Task: estimate the r²SCAN result for orthorhombic Nb6 Pd1 Sn1 (space group Cmmm, no. 65).
Answer: electron occupation of the 4d subshell per niobium atom 4.3, barycentre of the filled part of the Nb 4d band referenced to the Fermi energy -1.98 eV, electron occupation of the 4d subshell per palladium atom 9.1, barycentre of the filled part of the Pd 4d band referenced to the Fermi energy -3.76 eV, electron occupation of the 5s subshell per tin atom 1.2 and barycentre of the filled part of the Sn 5s band referenced to the Fermi energy -8.56 eV

Task: estimate the r²SCAN+rVV10 result for rhombohedral Br3 H1 I4 K8 (space group R-3m, no. 166).
Answer: electron occupation of the 4p subshell per bromine atom 5.8 and normalized first moment of the occupied Br 4p projected density of states about the VBM -2.16 eV

Task: estimate the r²SCAN result for Ba5SrAg2 (space group Immm).
Answer: electron occupation of the 5p subshell per barium atom 6.0, barycentre of the filled part of the Ba 5p band referenced to the Fermi energy -14.76 eV, electron occupation of the 4d subshell per silver atom 9.9 and barycentre of the filled part of the Ag 4d band referenced to the Fermi energy -5.10 eV

Task: estimate the r²SCAN+rVV10 result for orthorhombic Ag2 Ga1 Sn1 Te4 (space group Fmm2, no. 42).
Answer: electron occupation of the 4d subshell per silver atom 9.9, barycentre of the filled part of the Ag 4d band referenced to the Fermi energy -4.33 eV, electron occupation of the 4s subshell per gallium atom 1.2, barycentre of the filled part of the Ga 4s band referenced to the Fermi energy -7.63 eV, electron occupation of the 4p subshell per gallium atom 1.9 and electron occupation of the 5s subshell per tin atom 1.7

Q: What does r²SCAN give for rhombohedral Cl1 Li4 N1 (space group R-3m, no. 166)?
A: The electron occupation of the 2p subshell per nitrogen atom is 5.0, the normalized first moment of the occupied N 2p projected density of states about the VBM is -1.06 eV, the electron occupation of the 3p subshell per chlorine atom is 5.7 and the normalized first moment of the occupied Cl 3p projected density of states about the VBM is -5.54 eV.

Task: estimate the r²SCAN result for triclinic K3 O3 Rh1 (space group P-1, no. 2).
Answer: electron occupation of the 3p subshell per potassium atom 5.9, normalized first moment of the occupied K 3p projected density of states about the VBM -14.17 eV, electron occupation of the 4d subshell per rhodium atom 7.4, normalized first moment of the occupied Rh 4d projected density of states about the VBM -2.93 eV, electron occupation of the 2p subshell per oxygen atom 5.0 and normalized first moment of the occupied O 2p projected density of states about the VBM -3.68 eV

Q: What does r²SCAN give for monoclinic As4 Hf1 Ni2 Pd2 Zr2 (space group Pm, no. 6)?
A: The electron occupation of the 5d subshell per hafnium atom is 3.0, the barycentre of the filled part of the Hf 5d band referenced to the Fermi energy is -3.31 eV, the electron occupation of the 4d subshell per zirconium atom is 3.1, the barycentre of the filled part of the Zr 4d band referenced to the Fermi energy is -3.04 eV, the electron occupation of the 3d subshell per nickel atom is 8.9 and the barycentre of the filled part of the Ni 3d band referenced to the Fermi energy is -2.37 eV.

Q: What does r²SCAN give for Sr2PtCmO6 (space group P21/c)?
A: The electron occupation of the 5d subshell per platinum atom is 7.4, the barycentre of the filled part of the Pt 5d band referenced to the Fermi energy is -4.19 eV, the Cm 6d orbital occupancy per atom is 1.4, the Cm 6d band centre vs. E_F (occupied states) is -3.45 eV, the Cm 5f orbital occupancy per atom is 7.0 and the Cm 5f band centre vs. E_F (occupied states) is -1.62 eV.

Q: What does r²SCAN+rVV10 give for monoclinic C12H12CuN2O6S (space group C2/c, no. 15)?
A: The electron occupation of the 2p subshell per carbon atom is 2.7, the normalized first moment of the occupied C 2p projected density of states about the VBM is -5.25 eV, the electron occupation of the 2p subshell per oxygen atom is 5.0, the normalized first moment of the occupied O 2p projected density of states about the VBM is -3.62 eV, the electron occupation of the 3p subshell per sulfur atom is 1.2 and the normalized first moment of the occupied S 3p projected density of states about the VBM is -6.23 eV.

Q: What does r²SCAN+rVV10 give for monoclinic Al1 Br3 N1 Se1 (space group P21/c, no. 14)?
A: The electron occupation of the 3p subshell per aluminum atom is 1.0, the normalized first moment of the occupied Al 3p projected density of states about the VBM is -2.64 eV, the electron occupation of the 2p subshell per nitrogen atom is 3.8, the normalized first moment of the occupied N 2p projected density of states about the VBM is -4.07 eV, the electron occupation of the 4p subshell per selenium atom is 3.0 and the normalized first moment of the occupied Se 4p projected density of states about the VBM is -3.53 eV.

Q: What does r²SCAN+rVV10 give for monoclinic Ge1 Pt1 Te4 (space group C2/m, no. 12)?
A: The electron occupation of the 5d subshell per platinum atom is 8.8, the barycentre of the filled part of the Pt 5d band referenced to the Fermi energy is -4.29 eV, the electron occupation of the 4s subshell per germanium atom is 1.6, the barycentre of the filled part of the Ge 4s band referenced to the Fermi energy is -8.57 eV, the electron occupation of the 4p subshell per germanium atom is 2.5 and the electron occupation of the 5s subshell per tellurium atom is 1.9.

Q: What does r²SCAN give for monoclinic Cu1 In1 Sn1 (space group C2/m, no. 12)?
A: The electron occupation of the 5s subshell per tin atom is 1.6, the barycentre of the filled part of the Sn 5s band referenced to the Fermi energy is -6.87 eV, the electron occupation of the 5p subshell per tin atom is 2.6 and the barycentre of the filled part of the Sn 5p band referenced to the Fermi energy is -3.26 eV.

Q: What does r²SCAN give for tetragonal Ga1 Ru3 V2 (space group P4/mmm, no. 123)?
A: The electron occupation of the 3d subshell per vanadium atom is 3.7, the barycentre of the filled part of the V 3d band referenced to the Fermi energy is -2.96 eV, the electron occupation of the 4d subshell per ruthenium atom is 7.3, the barycentre of the filled part of the Ru 4d band referenced to the Fermi energy is -3.35 eV, the electron occupation of the 4s subshell per gallium atom is 1.0 and the barycentre of the filled part of the Ga 4s band referenced to the Fermi energy is -8.01 eV.

Q: What does r²SCAN+rVV10 give for monoclinic C8H3BrO4Zn (space group P21/c, no. 14)?
A: The electron occupation of the 3d subshell per zinc atom is 9.9, the normalized first moment of the occupied Zn 3d projected density of states about the VBM is -4.42 eV, the electron occupation of the 1s subshell per hydrogen atom is 0.7, the normalized first moment of the occupied H 1s projected density of states about the VBM is -5.56 eV, the electron occupation of the 2p subshell per carbon atom is 2.5 and the normalized first moment of the occupied C 2p projected density of states about the VBM is -4.83 eV.

Task: estimate the r²SCAN+rVV10 result for monoclinic K3 S3 Zr1 (space group C2/m, no. 12).
Answer: electron occupation of the 3p subshell per potassium atom 6.0, normalized first moment of the occupied K 3p projected density of states about the VBM -15.63 eV, electron occupation of the 4d subshell per zirconium atom 3.0, electron occupation of the 3p subshell per sulfur atom 5.0 and normalized first moment of the occupied S 3p projected density of states about the VBM -3.89 eV

Q: What does r²SCAN give for LaCuAl4Ge2 (space group R-3m)?
A: The electron occupation of the 3p subshell per aluminum atom is 2.1, the barycentre of the filled part of the Al 3p band referenced to the Fermi energy is -4.16 eV, the electron occupation of the 4s subshell per germanium atom is 1.2, the barycentre of the filled part of the Ge 4s band referenced to the Fermi energy is -9.07 eV, the electron occupation of the 4p subshell per germanium atom is 3.1 and the barycentre of the filled part of the Ge 4p band referenced to the Fermi energy is -3.13 eV.